According to HSE06, Rb3AgO (Pm-3m) has a formation energy of -0.5 eV/atom.
According to r2SCAN, PbTl2Sb (P4/nmm) has a formation energy of 0.0 eV/atom.
According to r²SCAN+rVV10, AlRbSiTe4 (I222) has a formation energy of -0.6 eV/atom.
At the LDA level, SnPtNb (P63/mmc) shows a formation energy of -0.4 eV/atom.
At the r2SCAN level, Al5Cu3 (F-43m) shows a formation energy of -0.2 eV/atom.
At the r2SCAN level, Pb2FeZr6 (P-62m) shows a formation energy of -0.2 eV/atom.
According to r2SCAN, ReRbO4 (I41/amd) has a formation energy of -2.0 eV/atom. As measured, ReRbO4 (I41/a) has a formation enthalpy of -256.9 kcal/mol (298 K).
At the r2SCAN level, ZnPtLu2 (Fm-3m) shows a formation energy of -0.9 eV/atom.
At the r2SCAN level, RaAu (Cmcm) shows a formation energy of -0.7 eV/atom.
At the r2SCAN level, PbO2 (P-3m1) shows a formation energy of -0.8 eV/atom. In the lab, PbO2 (P42/mnm) shows a formation enthalpy of -0.958 eV/atom (298 K).
At the r²SCAN+U level, FeBeK2F6 (I4/mmm) shows a formation energy of -3.0 eV/atom.
According to r2SCAN, CuCa2LiP2 (Pnma) has a formation energy of -1.1 eV/atom.
At the r2SCAN level, V2ZnO6 (Amm2) shows a formation energy of -2.2 eV/atom.
According to HSE06, LuAsO4 (I41/amd) has a formation energy of -2.5 eV/atom.
According to r2SCAN, Au3CsTe2 (P-3m1) has a formation energy of -0.4 eV/atom.
At the r2SCAN level, Th5YC4 (P-3m1) (treated as non-magnetic) shows a formation energy of -0.3 eV/atom.
According to r2SCAN, Sn2O5S (C2/m) has a formation energy of -1.4 eV/atom.
According to HSE06+D3, ZrSb2Se5 (C2/m) has a formation energy of -0.7 eV/atom.
According to r²SCAN+rVV10, CaCl2O4 (P-1) has a formation energy of -0.9 eV/atom. When CaCl2O4 (phase not stated) is measured, the formation enthalpy is -162.1 kcal/mol (298 K).
According to r2SCAN, L10 FeNi (P4/mmm) has a formation energy of -0.1 eV/atom.
According to r2SCAN, bcc Fe has a formation energy of 0.0 eV/atom.
According to r2SCAN, 1T-SiTe2 (P-3m1) has a formation energy of 0.0 eV/atom.
According to r2SCAN, Ca6TlCl13 (R-3) has a formation energy of -2.5 eV/atom.
According to r2SCAN, MgTa2C (P63/mmc) has a formation energy of -0.3 eV/atom.